Simulation summary

Q: What does DFT-PBE give for In3GaSbAs3 (space group R3m) (-1% biaxial strain in the (0001) plane)?
A: The ε<sub>zz</sub> (z normal to the (0001) plane) is 0.533 %.

Q: What does PBE+D3(BJ) give for MoCrS<sub>4</sub> (space group No. 187) (-1.2% biaxial strain parallel to (0001))?
A: The ε<sub>zz</sub> (z normal to the (0001) plane) is 0.454 %.

Q: What does DFT-PBEsol give for Si<sub>4</sub>GeSn<sub>3</sub> (space group No. 160) (+1.6% biaxial strain parallel to (0001))?
A: The ε<sub>zz</sub> (z normal to the (0001) plane) is -0.799 %.

Task: estimate the DFT-PBEsol result for TaSiC<sub>2</sub> (space group No. 156) (+2.4% biaxial strain parallel to (0001)).
Answer: ε<sub>zz</sub> (z normal to the (0001) plane) -1.319 %

Task: estimate the DFT-PBEsol result for Co<sub>2</sub>PtNi<sub>2</sub> (space group No. 166) (+0.8% biaxial strain parallel to (0001)).
Answer: ε<sub>zz</sub> (z normal to the (0001) plane) -0.498 %

Task: estimate the PBE+D3(BJ) result for TaNbS3Se (space group P3m1) (-0.8% biaxial strain in the (0001) plane).
Answer: ε<sub>zz</sub> (z normal to the (0001) plane) 0.219 %

Task: estimate the DFT-PBEsol result for Fe3Co2Mn (space group P-3m1) (+1% biaxial strain in the (0001) plane).
Answer: ε<sub>zz</sub> (z normal to the (0001) plane) -0.619 %

Q: What does DFT-PBE give for SnSiGe<sub>2</sub> (space group No. 166) (+1.5% biaxial strain parallel to (0001))?
A: The ε<sub>zz</sub> (z normal to the (0001) plane) is -0.818 %.